DFT results

compound  space group  case  method  remark  result
PtPd2Al  I4/mcm  (101) surface, 4.4 Å film  r2SCAN+SOC  doubtful: it includes the strain energy of another functional's geometry  surface energy σ 1.6 J/m2
PdAu$_{4}$Al  Amm2  -  SevenNet-0 (machine-learned potential)  doubtful: it relaxed to a cell whose proportions differ from the given one's by over 8%  ΔH$_{f}$ -0.3 eV atom⁻¹